Task: estimate the MS0 result for monoclinic AlHgScSe$_2$Te$_2$ in C2, no. 5 (remark: doubtful: it includes the strain energy of another functional's geometry).
Answer: formation energy -0.8 eV/atom

Task: estimate the BEEF-vdW result for monoclinic NbPt$_{10}$Ti in C2/m, no. 12 (remark: doubtful: it includes the strain energy of another functional's geometry).
Answer: formation energy -0.5 eV/atom

Q: What does optB86b-vdW give for rhombohedral As$_3$Ga$_6$InP$_4$ in R3m, no. 160 (remark: doubtful: it includes the strain energy of another functional's geometry)?
A: The formation energy is -0.3 eV/atom.

Task: estimate the GAM result for orthorhombic Cd$_2$HgS$_3$ in Imm2, no. 44.
Answer: formation energy -0.4 eV/atom

Task: estimate the mBEEF result for tetragonal Br$_2$O$_2$Te in P4/mmm, no. 123.
Answer: formation energy -0.6 eV/atom

Q: What does AM05 give for rhombohedral LiO$_6$Pb$_2$Ti in R3, no. 146 (remark: doubtful: it includes the strain energy of another functional's geometry)?
A: The formation energy is -1.8 eV/atom.

Q: What does SevenNet-l3i5 (machine-learned potential) give for tetragonal AlAuSeTe in P4mm, no. 99?
A: The formation energy is -0.2 eV/atom.

Task: estimate the MACE-MPA-0 (machine-learned potential) result for tetragonal Al$_3$CoNi$_2$ in P4/mmm, no. 123.
Answer: formation energy -0.6 eV/atom

Task: estimate the DFT (PBEsol) result for Mg2GeSe4 in Fd-3m.
Answer: formation energy -0.7 eV/atom

Q: What does PET-OMAD-S (machine-learned potential) give for tetragonal AlAuPd$_2$ in P4/mmm, no. 123?
A: The formation energy is -0.6 eV/atom.

Q: What does hybrid DFT (HSE06) give for Ru7Pb3 in C2/m?
A: The formation energy is 0.5 eV/atom.

Q: What does LAK give for BaAsO3 in Fm-3m (remark: doubtful: it includes the strain energy of another functional's geometry)?
A: The formation energy is -2.0 eV/atom.

Task: estimate the DFT (r2SCAN) result for hexagonal CuSi in P6$_3$/mmc, no. 194.
Answer: formation energy 0.4 eV/atom

Q: What does DFT (r2SCAN) give for tetragonal Ge$_2$Nb$_5$Ru in P$\bar{4}$m2, no. 115?
A: The formation energy is -0.4 eV/atom.

Q: What does hybrid DFT (HSE06) give for orthorhombic BaHLi$_2$P in Cmcm, no. 63 (remark: doubtful: it includes the strain energy of another functional's geometry)?
A: The formation energy is -0.8 eV/atom.

Q: What does r2SCAN+rVV10 give for monoclinic Pt$_2$Se$_8$SnTa in P2/m, no. 10?
A: The formation energy is -0.5 eV/atom.